{"compound": "P-6m2 MoP(10-11) on Pm-3m TmTl(110)", "method": "r²SCAN+rVV10", "ideal work of separation (W_sep) [J m-2]": 3.08, "closest atomic contact across the interface [angstrom]": 2.65, "interfacial contact potential [eV]": 0.438}